DFT results

compound, symmetry, system, theory, result
Ti3Pt12Cu, P4/mmm, on the lattice of Mn3Pt12Cu, PBEsol, elastic stiffness c33 394.2 GPa; elastic stiffness c44 145.4 GPa; ν_H 0.317; longitudinal acoustic velocity (polycrystalline average) 4.906 km/s; transverse acoustic velocity v_T in polycrystalline form 2.539 km/s; Debye characteristic temperature from elastic data 347.6 K
Ag4 Hf1 Sc3, "P4/mmm, No. 123", -, PBEsol, elastic stiffness c33 118.9 GPa; elastic stiffness c44 48.68 GPa; ν_H 0.379
Ag3 As2 Na3, "R-3m, No. 166", -, PBEsol, elastic stiffness c33 60.54 GPa; elastic stiffness c44 11.27 GPa; median optical transition energy 2.030 eV; ν_H 0.329; longitudinal acoustic velocity (polycrystalline average) 3.267 km/s; transverse acoustic velocity v_T in polycrystalline form 1.648 km/s
MgYRh2Sn2, P-3m1, -, PBEsol, elastic stiffness c33 120.8 GPa; elastic stiffness c44 50.23 GPa; ν_H 0.305; longitudinal acoustic velocity (polycrystalline average) 4.490 km/s; transverse acoustic velocity v_T in polycrystalline form 2.379 km/s; Debye characteristic temperature from elastic data 293.9 K
gamma-H4NI, -, -, rev-vdW-DF2, elastic stiffness c33 22.00 GPa; elastic stiffness c44 7.24 GPa; ν_H 0.232
CaSe, P63/mmc, -, r2SCAN, elastic stiffness c33 120.3 GPa; elastic stiffness c44 33.72 GPa; ν_H 0.232; longitudinal acoustic velocity (polycrystalline average) 5.093 km/s; transverse acoustic velocity v_T in polycrystalline form 3.010 km/s; Debye characteristic temperature from elastic data 332.7 K
Ni3Mo2Al, P4/mmm, -, r2SCAN, elastic stiffness c33 293.0 GPa; elastic stiffness c44 156.5 GPa; ν_H 0.299; longitudinal acoustic velocity (polycrystalline average) 6.485 km/s; transverse acoustic velocity v_T in polycrystalline form 3.473 km/s; Debye characteristic temperature from elastic data 498.0 K
C4 Nb2 Ti1 W1, "R3m, No. 160", -, PBEsol, elastic stiffness c33 554.9 GPa; elastic stiffness c44 246.7 GPa; ν_H 0.227; longitudinal acoustic velocity (polycrystalline average) 8.156 km/s; transverse acoustic velocity v_T in polycrystalline form 4.849 km/s; Debye characteristic temperature from elastic data 729.3 K
Cd2 Ru1 Zr6, "P-62m, No. 189", -, PBEsol, elastic stiffness c33 132.0 GPa; elastic stiffness c44 36.16 GPa; ν_H 0.355; longitudinal acoustic velocity (polycrystalline average) 4.366 km/s; transverse acoustic velocity v_T in polycrystalline form 2.071 km/s; Debye characteristic temperature from elastic data 252.0 K
Br2 Ge1 La2, "P-3m1, No. 164", -, vdW-DF-C09, elastic stiffness c33 31.84 GPa; elastic stiffness c44 16.89 GPa; ν_H 0.274
In1 Sc1 Se3, "R3m, No. 160", -, rev-vdW-DF2, elastic stiffness c33 50.46 GPa; elastic stiffness c44 13.10 GPa; ν_H 0.276
Hg1 In1 P1 Se1, "R3m, No. 160", -, r2SCAN, elastic stiffness c33 113.1 GPa; elastic stiffness c44 20.01 GPa; ν_H 0.324; longitudinal acoustic velocity (polycrystalline average) 3.736 km/s; transverse acoustic velocity v_T in polycrystalline form 1.906 km/s; Debye characteristic temperature from elastic data 210.9 K